DFT results

Crystal  Space group  Functional  Volume [Å³ per atom]
Cs2CoSe2  Ibam  r²SCAN  35.4
Tl2Cr3Te6  C2/m  r2SCAN+rVV10  29.8